First-principles data

Crystal  Space group  Case  Theory  Result
anti-NiAs-type rhodium monoboride  -  -  r²SCAN  E_form -0.43 eV/atom
NiCu2Zn  P4/mmm  (111) surface, no spin  r²SCAN  workfunction 4.84 eV